Relaxed structures from a DFT study of these cases:
- a 2-atom Re cluster on bare GaN(10-10)
- a single Re adatom on bare GaN(10-10)
- a 3-atom Re cluster on bare GaN(10-10)
- a 4-atom Re cluster on bare GaN(10-10)
- a 5-atom Re cluster on bare GaN(10-10)
- a 6-atom Re cluster on bare GaN(10-10)

They can include metastable forms and reference structures, such as a clean host or a free molecule. Learned potentials proposed many of the starting structures, and made any amorphous part.

A slab (Ga48N48Re2), relaxed in r2SCAN+rVV10 with the first 48 atoms held:
98
Lattice="10.8451 0 0 -4.9375 9.0948 0 0 0 27.6" pbc="T T F"
N 8.517 0.959 2
N 0.464 2.475 2
N 3.256 3.991 2
N 6.048 5.507 2
N -2.005 7.022 2
N 0.787 8.538 2
Ga 1.319 0.9 2.248
Ga 4.111 2.416 2.248
Ga 6.903 3.932 2.248
Ga -1.15 5.448 2.248
Ga 1.642 6.964 2.248
Ga 4.434 8.479 2.248
Ga 6.825 0.746 2.797
Ga -1.228 2.262 2.797
Ga 1.564 3.778 2.797
Ga 4.356 5.293 2.797
Ga -3.697 6.809 2.797
Ga -0.904 8.325 2.797
N 3.105 0.939 2.882
N 5.898 2.455 2.882
N -2.156 3.97 2.882
N 0.637 5.486 2.882
N 3.429 7.002 2.882
N -4.624 8.518 2.882
N 7.118 0.207 4.729
N -0.935 1.723 4.729
N 1.857 3.238 4.729
N 4.649 4.754 4.729
N -3.404 6.27 4.729
N -0.612 7.786 4.729
Ga -0.011 0.02 4.779
Ga 2.781 1.536 4.779
Ga 5.573 3.052 4.779
Ga -2.48 4.567 4.779
Ga 0.312 6.083 4.779
Ga 3.105 7.599 4.779
N 1.699 0.199 5.649
Ga 8.215 1.514 5.622
N 4.491 1.715 5.649
Ga 0.162 3.03 5.622
N 7.284 3.231 5.649
Ga 2.955 4.546 5.622
N -0.77 4.747 5.649
Ga 5.747 6.062 5.622
N 2.023 6.263 5.649
Ga -2.306 7.578 5.622
N 4.815 7.778 5.649
Ga 0.486 9.093 5.622
Ga 1.4 0.749 7.503
N 8.495 0.95 7.489
Ga 4.194 2.266 7.503
N 0.46 2.455 7.469
Ga 6.964 3.784 7.51
N 3.274 3.983 7.469
Ga -1.099 5.322 7.485
N 6.068 5.52 7.489
Ga 1.719 6.852 7.485
N -2.002 7.044 7.479
Ga 4.525 8.347 7.51
N 0.768 8.548 7.479
Ga 9.589 2.284 8.341
Ga 1.539 3.824 8.288
Ga 4.353 5.329 8.342
N 0.629 5.501 8.302
Ga 6.778 0.743 8.41
N 3.091 0.965 8.439
N 8.672 3.986 8.377
Ga -3.668 6.847 8.41
N 3.425 7.026 8.377
Ga -0.908 8.331 8.449
N 5.861 2.47 8.451
N -4.618 8.557 8.451
Ga 2.719 1.65 10.215
N 9.874 1.723 10.239
N 1.795 3.353 10.17
N 4.669 4.785 10.239
Ga 0.379 5.961 10.183
N -0.536 7.646 10.194
Ga 10.811 0.019 10.338
N 7.123 0.131 10.257
Ga 5.587 3.07 10.338
Ga 8.35 4.475 10.284
N -3.343 6.224 10.256
Ga 3.19 7.561 10.284
Ga 8.089 1.608 10.897
Ga 0.055 3.172 10.932
Ga 2.894 4.713 10.932
Ga 5.737 6.219 10.897
N -0.808 4.79 11.111
N 2.008 6.318 11.111
N 7.263 3.203 11.158
N 4.849 7.78 11.158
N 1.521 0.631 11.297
N 4.226 2.1 11.297
Ga -1.982 7.117 11.378
Ga 0.695 8.571 11.378
Re 4.354 1.004 12.773
Re -2.567 9.022 12.773

A slab (Ga48N48Re2), relaxed in PBEsol with the first 48 atoms held:
98
Lattice="10.8451 0 0 -4.9375 9.0948 0 0 0 27.6" pbc="T T F"
N 8.517 0.959 2
N 0.464 2.475 2
N 3.256 3.991 2
N 6.048 5.507 2
N -2.005 7.022 2
N 0.787 8.538 2
Ga 1.319 0.9 2.248
Ga 4.111 2.416 2.248
Ga 6.903 3.932 2.248
Ga -1.15 5.448 2.248
Ga 1.642 6.964 2.248
Ga 4.434 8.479 2.248
Ga 6.825 0.746 2.797
Ga -1.228 2.262 2.797
Ga 1.564 3.778 2.797
Ga 4.356 5.293 2.797
Ga -3.697 6.809 2.797
Ga -0.904 8.325 2.797
N 3.105 0.939 2.882
N 5.898 2.455 2.882
N -2.156 3.97 2.882
N 0.637 5.486 2.882
N 3.429 7.002 2.882
N -4.624 8.518 2.882
N 7.118 0.207 4.729
N -0.935 1.723 4.729
N 1.857 3.238 4.729
N 4.649 4.754 4.729
N -3.404 6.27 4.729
N -0.612 7.786 4.729
Ga -0.011 0.02 4.779
Ga 2.781 1.536 4.779
Ga 5.573 3.052 4.779
Ga -2.48 4.567 4.779
Ga 0.312 6.083 4.779
Ga 3.105 7.599 4.779
N 1.699 0.199 5.649
Ga 8.215 1.514 5.622
N 4.491 1.715 5.649
Ga 0.162 3.03 5.622
N 7.284 3.231 5.649
Ga 2.955 4.546 5.622
N -0.77 4.747 5.649
Ga 5.747 6.062 5.622
N 2.023 6.263 5.649
Ga -2.306 7.578 5.622
N 4.815 7.778 5.649
Ga 0.486 9.093 5.622
Ga 1.396 0.757 7.517
N 8.516 0.961 7.465
Ga 4.181 2.27 7.511
N 0.452 2.47 7.495
Ga 6.987 3.793 7.511
N 3.253 3.989 7.484
Ga -1.073 5.305 7.517
N 6.051 5.508 7.484
Ga 1.708 6.833 7.489
N -1.994 7.029 7.495
Ga 4.508 8.353 7.489
N 0.786 8.54 7.465
Ga 6.787 0.817 8.354
N 3.084 0.965 8.42
Ga 9.572 2.278 8.4
N 5.867 2.511 8.389
Ga 1.559 3.788 8.371
N -2.166 4.003 8.42
Ga 4.359 5.288 8.375
N 0.65 5.513 8.43
Ga -3.702 6.819 8.371
N 3.431 6.998 8.381
Ga -0.893 8.372 8.4
N 6.191 8.521 8.43
N 7.102 0.236 10.122
Ga 3.069 7.665 10.152
Ga 0.054 0.046 10.293
N 9.909 1.69 10.266
N 1.887 3.204 10.272
N 4.678 4.702 10.27
Ga 0.255 6.043 10.293
N 7.454 6.226 10.272
N -0.584 7.769 10.267
Ga 2.858 1.47 10.367
Ga 5.64 2.929 10.351
Ga 8.379 4.467 10.367
Ga 0.085 3.146 10.884
Ga -2.361 7.705 10.884
Ga 2.953 4.565 11.036
Ga 5.731 6.073 11.036
N 1.698 0.18 11.175
N 4.524 1.668 11.172
N 7.305 3.178 11.172
N -0.753 4.737 11.175
N 2.068 6.271 11.225
N 4.783 7.745 11.226
Ga 5.473 0.043 11.272
Ga 8.151 1.497 11.272
Re 1.911 7.479 12.711
Re 3.856 8.534 12.711

A slab (Ga48N48Re2), relaxed in rev-vdW-DF2 with the first 48 atoms held:
98
Lattice="10.8451 0 0 -4.9375 9.0948 0 0 0 27.6" pbc="T T F"
N 8.517 0.959 2
N 0.464 2.475 2
N 3.256 3.991 2
N 6.048 5.507 2
N -2.005 7.022 2
N 0.787 8.538 2
Ga 1.319 0.9 2.248
Ga 4.111 2.416 2.248
Ga 6.903 3.932 2.248
Ga -1.15 5.448 2.248
Ga 1.642 6.964 2.248
Ga 4.434 8.479 2.248
Ga 6.825 0.746 2.797
Ga -1.228 2.262 2.797
Ga 1.564 3.778 2.797
Ga 4.356 5.293 2.797
Ga -3.697 6.809 2.797
Ga -0.904 8.325 2.797
N 3.105 0.939 2.882
N 5.898 2.455 2.882
N -2.156 3.97 2.882
N 0.637 5.486 2.882
N 3.429 7.002 2.882
N -4.624 8.518 2.882
N 7.118 0.207 4.729
N -0.935 1.723 4.729
N 1.857 3.238 4.729
N 4.649 4.754 4.729
N -3.404 6.27 4.729
N -0.612 7.786 4.729
Ga -0.011 0.02 4.779
Ga 2.781 1.536 4.779
Ga 5.573 3.052 4.779
Ga -2.48 4.567 4.779
Ga 0.312 6.083 4.779
Ga 3.105 7.599 4.779
N 1.699 0.199 5.649
Ga 8.215 1.514 5.622
N 4.491 1.715 5.649
Ga 0.162 3.03 5.622
N 7.284 3.231 5.649
Ga 2.955 4.546 5.622
N -0.77 4.747 5.649
Ga 5.747 6.062 5.622
N 2.023 6.263 5.649
Ga -2.306 7.578 5.622
N 4.815 7.778 5.649
Ga 0.486 9.093 5.622
Ga 1.398 0.755 7.535
N 8.514 0.962 7.482
Ga 4.184 2.267 7.53
N 0.453 2.472 7.509
Ga 6.989 3.789 7.53
N 3.255 3.99 7.498
Ga -1.072 5.303 7.535
N 6.049 5.508 7.498
Ga 1.709 6.83 7.505
N -1.997 7.03 7.51
Ga 4.51 8.35 7.505
N 0.786 8.542 7.482
Ga 6.791 0.809 8.398
Ga 9.576 2.275 8.432
N 5.868 2.51 8.428
Ga 1.564 3.785 8.406
Ga 4.363 5.281 8.417
Ga 7.142 6.813 8.406
N 3.432 6.996 8.409
Ga -0.893 8.367 8.432
N 3.083 0.965 8.457
N -2.165 4.003 8.457
N 0.651 5.514 8.466
N 6.19 8.521 8.466
N 7.106 0.229 10.184
Ga 3.076 7.652 10.19
Ga 0.053 0.042 10.342
N 9.906 1.691 10.312
N 1.887 3.21 10.314
N 4.673 4.711 10.323
Ga 0.26 6.042 10.342
N 7.448 6.23 10.314
N -0.584 7.772 10.313
Ga 2.855 1.471 10.419
Ga 5.637 2.934 10.404
Ga 8.38 4.47 10.419
Ga 0.091 3.14 10.968
Ga -2.36 7.698 10.968
N 4.52 1.675 11.245
N 7.302 3.185 11.245
Ga 2.965 4.538 11.161
Ga 5.747 6.049 11.161
N 1.692 0.183 11.25
N -0.752 4.744 11.25
N 2.076 6.288 11.304
N 4.765 7.747 11.304
Ga 5.469 0.037 11.352
Ga 8.158 1.498 11.352
Re 1.904 7.46 12.801
Re 3.875 8.53 12.801

A slab (Ga48N48Re2, net moment 2 μB), relaxed in PBEsol with the first 48 atoms held:
98
Lattice="10.8451 0 0 -4.9375 9.0948 0 0 0 27.6" pbc="T T F"
N 8.517 0.959 2
N 0.464 2.475 2
N 3.256 3.991 2
N 6.048 5.507 2
N -2.005 7.022 2
N 0.787 8.538 2
Ga 1.319 0.9 2.248
Ga 4.111 2.416 2.248
Ga 6.903 3.932 2.248
Ga -1.15 5.448 2.248
Ga 1.642 6.964 2.248
Ga 4.434 8.479 2.248
Ga 6.825 0.746 2.797
Ga -1.228 2.262 2.797
Ga 1.564 3.778 2.797
Ga 4.356 5.293 2.797
Ga -3.697 6.809 2.797
Ga -0.904 8.325 2.797
N 3.105 0.939 2.882
N 5.898 2.455 2.882
N -2.156 3.97 2.882
N 0.637 5.486 2.882
N 3.429 7.002 2.882
N -4.624 8.518 2.882
N 7.118 0.207 4.729
N -0.935 1.723 4.729
N 1.857 3.238 4.729
N 4.649 4.754 4.729
N -3.404 6.27 4.729
N -0.612 7.786 4.729
Ga -0.011 0.02 4.779
Ga 2.781 1.536 4.779
Ga 5.573 3.052 4.779
Ga -2.48 4.567 4.779
Ga 0.312 6.083 4.779
Ga 3.105 7.599 4.779
N 1.699 0.199 5.649
Ga 8.215 1.514 5.622
N 4.491 1.715 5.649
Ga 0.162 3.03 5.622
N 7.284 3.231 5.649
Ga 2.955 4.546 5.622
N -0.77 4.747 5.649
Ga 5.747 6.062 5.622
N 2.023 6.263 5.649
Ga -2.306 7.578 5.622
N 4.815 7.778 5.649
Ga 0.486 9.093 5.622
Ga 1.414 0.771 7.486
N 8.506 0.951 7.482
Ga 4.181 2.267 7.53
N 0.476 2.48 7.482
Ga 6.966 3.791 7.507
N 3.269 4 7.505
Ga -1.066 5.318 7.507
N 6.038 5.503 7.468
Ga 1.729 6.824 7.53
N -1.996 7.029 7.468
Ga 4.49 8.329 7.487
N 0.772 8.533 7.505
Ga -1.257 2.315 8.313
N -4.632 8.533 8.327
Ga 6.797 0.772 8.372
N 5.875 2.481 8.425
Ga 1.558 3.815 8.372
N -2.17 3.997 8.37
Ga 4.37 5.332 8.413
N 0.627 5.519 8.425
Ga -3.7 6.815 8.356
Ga -0.944 8.334 8.413
N 3.072 0.955 8.454
N 3.434 7.039 8.454
Ga -0.027 0.049 10.105
N -3.374 6.216 10.138
N -0.94 1.731 10.201
N 7.136 0.166 10.281
N 1.881 3.201 10.281
Ga -2.46 4.531 10.291
N 4.687 4.761 10.319
N -0.638 7.757 10.319
Ga 2.785 1.474 10.385
Ga 5.575 3.02 10.363
Ga 0.338 6.065 10.363
Ga 3.154 7.561 10.384
Ga 5.339 0.128 10.916
Ga 8.128 1.667 10.878
Ga 0.082 3.186 10.878
Ga 2.892 4.687 10.916
N 7.282 3.243 11.138
N -0.779 4.754 11.138
N 1.585 0.186 11.175
N 4.477 1.704 11.175
Ga 5.836 6.061 11.182
N 2.039 6.269 11.175
Ga -2.355 7.502 11.182
N 4.888 7.867 11.175
Re -4.395 8.096 12.531
Re -4.301 7.922 14.667

A slab (Ga48N48Re2, net moment 2 μB), relaxed in rev-vdW-DF2 with the first 48 atoms held:
98
Lattice="10.8451 0 0 -4.9375 9.0948 0 0 0 27.6" pbc="T T F"
N 8.517 0.959 2
N 0.464 2.475 2
N 3.256 3.991 2
N 6.048 5.507 2
N -2.005 7.022 2
N 0.787 8.538 2
Ga 1.319 0.9 2.248
Ga 4.111 2.416 2.248
Ga 6.903 3.932 2.248
Ga -1.15 5.448 2.248
Ga 1.642 6.964 2.248
Ga 4.434 8.479 2.248
Ga 6.825 0.746 2.797
Ga -1.228 2.262 2.797
Ga 1.564 3.778 2.797
Ga 4.356 5.293 2.797
Ga -3.697 6.809 2.797
Ga -0.904 8.325 2.797
N 3.105 0.939 2.882
N 5.898 2.455 2.882
N -2.156 3.97 2.882
N 0.637 5.486 2.882
N 3.429 7.002 2.882
N -4.624 8.518 2.882
N 7.118 0.207 4.729
N -0.935 1.723 4.729
N 1.857 3.238 4.729
N 4.649 4.754 4.729
N -3.404 6.27 4.729
N -0.612 7.786 4.729
Ga -0.011 0.02 4.779
Ga 2.781 1.536 4.779
Ga 5.573 3.052 4.779
Ga -2.48 4.567 4.779
Ga 0.312 6.083 4.779
Ga 3.105 7.599 4.779
N 1.699 0.199 5.649
Ga 8.215 1.514 5.622
N 4.491 1.715 5.649
Ga 0.162 3.03 5.622
N 7.284 3.231 5.649
Ga 2.955 4.546 5.622
N -0.77 4.747 5.649
Ga 5.747 6.062 5.622
N 2.023 6.263 5.649
Ga -2.306 7.578 5.622
N 4.815 7.778 5.649
Ga 0.486 9.093 5.622
Ga 1.417 0.768 7.505
N 8.505 0.952 7.495
Ga 4.183 2.264 7.55
N 0.476 2.481 7.496
Ga 6.967 3.787 7.525
N 3.268 4.001 7.519
Ga -1.063 5.315 7.525
N 6.038 5.503 7.483
Ga 1.73 6.821 7.55
N -1.997 7.029 7.483
Ga 4.492 8.325 7.505
N 0.772 8.533 7.519
Ga -1.255 2.31 8.347
Ga 6.8 0.767 8.407
Ga 1.56 3.81 8.407
N -2.171 3.998 8.407
Ga 4.372 5.327 8.446
Ga -3.696 6.808 8.393
Ga -0.941 8.331 8.446
N -4.631 8.53 8.362
N 3.072 0.955 8.493
N 5.876 2.48 8.464
N 0.627 5.518 8.464
N 3.433 7.039 8.493
Ga -0.021 0.038 10.152
N -0.939 1.729 10.243
N -3.378 6.223 10.191
N 7.135 0.166 10.327
N 1.882 3.202 10.327
Ga -2.459 4.53 10.341
Ga 2.787 1.471 10.441
Ga 5.576 3.014 10.418
N 4.688 4.761 10.364
Ga 0.342 6.061 10.418
Ga 3.156 7.559 10.441
N -0.639 7.756 10.364
Ga 5.343 0.117 11.007
Ga 8.137 1.656 10.967
Ga 0.086 3.173 10.966
Ga 2.898 4.677 11.007
N 1.582 0.187 11.243
N 7.283 3.243 11.209
N -0.78 4.753 11.209
N 4.889 7.87 11.243
N 4.476 1.705 11.255
Ga 5.841 6.048 11.266
N 2.04 6.27 11.255
Ga -2.346 7.491 11.266
Re -4.403 8.109 12.62
Re -4.337 7.988 14.776

A slab (Ga48N48Re3, net moment 1 μB), relaxed in r2SCAN+rVV10 with the first 48 atoms held:
99
Lattice="10.8451 0 0 -4.9375 9.0948 0 0 0 27.6" pbc="T T F"
N 8.517 0.959 2
N 0.464 2.475 2
N 3.256 3.991 2
N 6.048 5.507 2
N -2.005 7.022 2
N 0.787 8.538 2
Ga 1.319 0.9 2.248
Ga 4.111 2.416 2.248
Ga 6.903 3.932 2.248
Ga -1.15 5.448 2.248
Ga 1.642 6.964 2.248
Ga 4.434 8.479 2.248
Ga 6.825 0.746 2.797
Ga -1.228 2.262 2.797
Ga 1.564 3.778 2.797
Ga 4.356 5.293 2.797
Ga -3.697 6.809 2.797
Ga -0.904 8.325 2.797
N 3.105 0.939 2.882
N 5.898 2.455 2.882
N -2.156 3.97 2.882
N 0.637 5.486 2.882
N 3.429 7.002 2.882
N -4.624 8.518 2.882
N 7.118 0.207 4.729
N -0.935 1.723 4.729
N 1.857 3.238 4.729
N 4.649 4.754 4.729
N -3.404 6.27 4.729
N -0.612 7.786 4.729
Ga -0.011 0.02 4.779
Ga 2.781 1.536 4.779
Ga 5.573 3.052 4.779
Ga -2.48 4.567 4.779
Ga 0.312 6.083 4.779
Ga 3.105 7.599 4.779
N 1.699 0.199 5.649
Ga 8.215 1.514 5.622
N 4.491 1.715 5.649
Ga 0.162 3.03 5.622
N 7.284 3.231 5.649
Ga 2.955 4.546 5.622
N -0.77 4.747 5.649
Ga 5.747 6.062 5.622
N 2.023 6.263 5.649
Ga -2.306 7.578 5.622
N 4.815 7.778 5.649
Ga 0.486 9.093 5.622
Ga 1.381 0.76 7.479
N 8.511 0.97 7.501
Ga 4.196 2.293 7.479
N 0.457 2.47 7.473
Ga 6.989 3.788 7.52
N 3.255 3.997 7.476
Ga -1.082 5.306 7.508
N 6.062 5.512 7.499
Ga 1.716 6.824 7.509
N -2.007 7.021 7.471
Ga 4.499 8.343 7.497
N 0.792 8.54 7.474
N 3.105 0.947 8.334
Ga 4.343 5.33 8.35
Ga 6.797 0.753 8.392
Ga -1.234 2.317 8.4
N 5.87 2.47 8.424
Ga 1.517 3.821 8.351
N -2.176 4.01 8.43
N 0.613 5.519 8.387
Ga -3.671 6.827 8.405
N 3.416 7.033 8.41
Ga -0.906 8.327 8.37
N -4.628 8.529 8.384
Ga 2.804 1.571 10.112
N 1.877 3.236 10.175
N -0.604 7.74 10.183
Ga 5.804 9.074 10.215
N 7.108 0.177 10.289
N -0.926 1.712 10.256
Ga 5.627 3.042 10.305
N 4.678 4.733 10.263
Ga 0.308 5.991 10.324
N -3.342 6.262 10.316
Ga 3.117 7.562 10.344
Ga -2.401 4.513 10.395
Ga 8.148 1.647 10.89
Ga 2.869 4.685 10.856
Ga 5.706 6.201 10.894
N 1.672 0.21 10.987
N 4.467 1.7 11.125
N 2.011 6.258 11.128
N 4.822 7.773 11.146
N 7.277 3.219 11.171
N -0.707 4.666 11.184
Ga -2.254 7.598 11.213
Ga 0.495 8.99 11.182
Ga 0.222 3.018 11.327
Re 1.533 1.051 12.689
Re 3.765 1.331 12.942
Re -0.796 8.227 13.272

A slab (Ga48N48Re3, net moment 1 μB), relaxed in r2SCAN+rVV10 with the first 48 atoms held:
99
Lattice="10.8451 0 0 -4.9375 9.0948 0 0 0 27.6" pbc="T T F"
N 8.517 0.959 2
N 0.464 2.475 2
N 3.256 3.991 2
N 6.048 5.507 2
N -2.005 7.022 2
N 0.787 8.538 2
Ga 1.319 0.9 2.248
Ga 4.111 2.416 2.248
Ga 6.903 3.932 2.248
Ga -1.15 5.448 2.248
Ga 1.642 6.964 2.248
Ga 4.434 8.479 2.248
Ga 6.825 0.746 2.797
Ga -1.228 2.262 2.797
Ga 1.564 3.778 2.797
Ga 4.356 5.293 2.797
Ga -3.697 6.809 2.797
Ga -0.904 8.325 2.797
N 3.105 0.939 2.882
N 5.898 2.455 2.882
N -2.156 3.97 2.882
N 0.637 5.486 2.882
N 3.429 7.002 2.882
N -4.624 8.518 2.882
N 7.118 0.207 4.729
N -0.935 1.723 4.729
N 1.857 3.238 4.729
N 4.649 4.754 4.729
N -3.404 6.27 4.729
N -0.612 7.786 4.729
Ga -0.011 0.02 4.779
Ga 2.781 1.536 4.779
Ga 5.573 3.052 4.779
Ga -2.48 4.567 4.779
Ga 0.312 6.083 4.779
Ga 3.105 7.599 4.779
N 1.699 0.199 5.649
Ga 8.215 1.514 5.622
N 4.491 1.715 5.649
Ga 0.162 3.03 5.622
N 7.284 3.231 5.649
Ga 2.955 4.546 5.622
N -0.77 4.747 5.649
Ga 5.747 6.062 5.622
N 2.023 6.263 5.649
Ga -2.306 7.578 5.622
N 4.815 7.778 5.649
Ga 0.486 9.093 5.622
Ga 1.408 0.758 7.503
N 8.512 0.961 7.469
Ga 4.184 2.276 7.509
N 0.453 2.47 7.495
Ga 6.985 3.794 7.509
N 3.259 3.998 7.491
Ga -1.09 5.312 7.506
N 6.06 5.51 7.478
Ga 1.699 6.826 7.473
N -2.01 7.034 7.509
Ga 4.517 8.356 7.476
N 0.779 8.536 7.468
Ga 6.782 0.807 8.35
N 3.432 6.989 8.33
N 3.088 0.974 8.416
Ga 9.569 2.289 8.385
N 5.871 2.504 8.389
Ga 1.555 3.791 8.357
N -2.17 4.006 8.415
Ga 4.394 5.292 8.392
N 0.632 5.509 8.404
Ga 7.124 6.808 8.42
Ga -0.904 8.375 8.406
N 6.203 8.533 8.392
N 7.101 0.191 10.126
Ga 3.059 7.631 10.069
Ga 0.081 0.085 10.227
N 9.899 1.703 10.261
Ga 5.614 2.959 10.344
N 1.88 3.212 10.281
N 4.702 4.744 10.281
Ga 0.223 6.045 10.254
N 7.415 6.223 10.307
N -0.591 7.782 10.292
Ga 2.862 1.476 10.367
Ga 8.365 4.5 10.361
Ga 0.077 3.154 10.895
Ga 2.953 4.623 10.9
Ga -2.385 7.687 10.901
N 4.786 7.845 11.009
N 1.703 0.187 11.14
N 7.3 3.176 11.136
N 2.014 6.271 11.091
Ga 8.142 1.499 11.167
N 4.531 1.674 11.163
N -0.763 4.742 11.163
Ga 5.465 0.058 11.273
Ga 5.803 5.949 11.42
Re 1.951 7.33 12.782
Re 4.31 7.796 12.765
Re 7.608 0.271 13.434

A slab (Ga48N48Re3, net moment 1 μB), relaxed in r2SCAN+rVV10 with the first 48 atoms held:
99
Lattice="10.8451 0 0 -4.9375 9.0948 0 0 0 27.6" pbc="T T F"
N 8.517 0.959 2
N 0.464 2.475 2
N 3.256 3.991 2
N 6.048 5.507 2
N -2.005 7.022 2
N 0.787 8.538 2
Ga 1.319 0.9 2.248
Ga 4.111 2.416 2.248
Ga 6.903 3.932 2.248
Ga -1.15 5.448 2.248
Ga 1.642 6.964 2.248
Ga 4.434 8.479 2.248
Ga 6.825 0.746 2.797
Ga -1.228 2.262 2.797
Ga 1.564 3.778 2.797
Ga 4.356 5.293 2.797
Ga -3.697 6.809 2.797
Ga -0.904 8.325 2.797
N 3.105 0.939 2.882
N 5.898 2.455 2.882
N -2.156 3.97 2.882
N 0.637 5.486 2.882
N 3.429 7.002 2.882
N -4.624 8.518 2.882
N 7.118 0.207 4.729
N -0.935 1.723 4.729
N 1.857 3.238 4.729
N 4.649 4.754 4.729
N -3.404 6.27 4.729
N -0.612 7.786 4.729
Ga -0.011 0.02 4.779
Ga 2.781 1.536 4.779
Ga 5.573 3.052 4.779
Ga -2.48 4.567 4.779
Ga 0.312 6.083 4.779
Ga 3.105 7.599 4.779
N 1.699 0.199 5.649
Ga 8.215 1.514 5.622
N 4.491 1.715 5.649
Ga 0.162 3.03 5.622
N 7.284 3.231 5.649
Ga 2.955 4.546 5.622
N -0.77 4.747 5.649
Ga 5.747 6.062 5.622
N 2.023 6.263 5.649
Ga -2.306 7.578 5.622
N 4.815 7.778 5.649
Ga 0.486 9.093 5.622
Ga 1.389 0.759 7.504
N 8.525 0.955 7.479
Ga 4.176 2.285 7.497
N 0.477 2.487 7.488
Ga 6.978 3.806 7.497
N 3.263 4.005 7.479
Ga -1.071 5.312 7.504
N 6.032 5.509 7.479
Ga 1.721 6.817 7.498
N -2.022 7.018 7.487
Ga 4.514 8.334 7.498
N 0.786 8.529 7.479
Ga 6.802 0.789 8.326
Ga -1.237 2.304 8.344
Ga -0.934 8.355 8.344
N 3.087 0.962 8.387
N 5.885 2.477 8.359
Ga 1.587 3.814 8.395
N -2.165 3.999 8.387
Ga 4.354 5.298 8.436
N 0.635 5.519 8.416
Ga 7.107 6.81 8.395
N 3.418 7.021 8.412
N 6.194 8.536 8.416
N 7.106 0.228 10.221
N -0.918 1.731 10.245
N 4.679 4.702 10.243
Ga 3.092 7.622 10.224
N -0.628 7.776 10.245
Ga 0.025 0.035 10.29
Ga 2.782 1.479 10.307
Ga 5.603 2.999 10.263
N 1.899 3.213 10.252
Ga -2.433 4.536 10.309
Ga 0.281 6.061 10.29
N 7.439 6.221 10.253
Ga 5.33 0.146 10.896
Ga 8.144 1.673 10.896
Ga 0.128 3.186 10.891
Ga -2.417 7.692 10.89
N 1.686 0.188 11.141
N 4.475 1.735 11.108
N 7.277 3.254 11.107
N -0.753 4.752 11.142
N 1.914 6.456 11.195
N 4.713 7.971 11.193
Ga 3.116 4.295 11.344
Ga 5.866 5.797 11.343
Re 2.578 6.133 12.954
Re 4.616 7.242 12.956
Re 3.332 7.173 14.866

A slab (Ga48N48Re3, net moment 1 μB), relaxed in r2SCAN+rVV10 with the first 48 atoms held:
99
Lattice="10.8451 0 0 -4.9375 9.0948 0 0 0 27.6" pbc="T T F"
N 8.517 0.959 2
N 0.464 2.475 2
N 3.256 3.991 2
N 6.048 5.507 2
N -2.005 7.022 2
N 0.787 8.538 2
Ga 1.319 0.9 2.248
Ga 4.111 2.416 2.248
Ga 6.903 3.932 2.248
Ga -1.15 5.448 2.248
Ga 1.642 6.964 2.248
Ga 4.434 8.479 2.248
Ga 6.825 0.746 2.797
Ga -1.228 2.262 2.797
Ga 1.564 3.778 2.797
Ga 4.356 5.293 2.797
Ga -3.697 6.809 2.797
Ga -0.904 8.325 2.797
N 3.105 0.939 2.882
N 5.898 2.455 2.882
N -2.156 3.97 2.882
N 0.637 5.486 2.882
N 3.429 7.002 2.882
N -4.624 8.518 2.882
N 7.118 0.207 4.729
N -0.935 1.723 4.729
N 1.857 3.238 4.729
N 4.649 4.754 4.729
N -3.404 6.27 4.729
N -0.612 7.786 4.729
Ga -0.011 0.02 4.779
Ga 2.781 1.536 4.779
Ga 5.573 3.052 4.779
Ga -2.48 4.567 4.779
Ga 0.312 6.083 4.779
Ga 3.105 7.599 4.779
N 1.699 0.199 5.649
Ga 8.215 1.514 5.622
N 4.491 1.715 5.649
Ga 0.162 3.03 5.622
N 7.284 3.231 5.649
Ga 2.955 4.546 5.622
N -0.77 4.747 5.649
Ga 5.747 6.062 5.622
N 2.023 6.263 5.649
Ga -2.306 7.578 5.622
N 4.815 7.778 5.649
Ga 0.486 9.093 5.622
Ga 1.387 0.757 7.489
N 8.502 0.954 7.498
Ga 4.195 2.282 7.488
N 0.456 2.469 7.481
Ga 6.98 3.792 7.51
N 3.265 3.995 7.481
Ga -1.082 5.31 7.504
N 6.059 5.517 7.497
Ga 1.72 6.832 7.504
N -2.01 7.022 7.466
Ga 4.512 8.338 7.511
N 0.788 8.541 7.468
Ga 1.542 3.819 8.329
Ga 6.787 0.744 8.405
N 3.094 0.963 8.363
Ga 9.588 2.293 8.359
N 5.875 2.471 8.414
N 8.671 3.997 8.41
Ga 4.346 5.335 8.36
N 0.624 5.509 8.374
Ga -3.674 6.84 8.409
N 3.416 7.033 8.411
Ga -0.915 8.338 8.37
N -4.625 8.546 8.416
Ga 2.798 1.513 10.189
N 1.871 3.213 10.212
N -0.61 7.77 10.159
N 7.099 0.168 10.292
N 9.919 1.693 10.267
Ga 5.63 3.042 10.29
Ga 8.378 4.533 10.346
N 4.667 4.731 10.269
Ga 0.32 6.069 10.281
N -3.363 6.26 10.291
Ga 3.125 7.57 10.347
Ga 5.878 9.063 10.293
Ga 8.124 1.628 10.911
Ga 0.095 3.174 10.892
Ga 2.871 4.681 10.895
Ga 5.702 6.201 10.91
N 1.702 0.211 11.108
N 4.483 1.734 11.119
N -0.759 4.754 11.116
N 2.009 6.258 11.119
N 7.283 3.22 11.155
N 4.824 7.773 11.153
Ga -2.192 7.487 11.288
Ga 0.483 8.965 11.259
Re 2.131 0.316 13
Re 4.128 1.437 13.016
Re -0.807 8.233 13.395
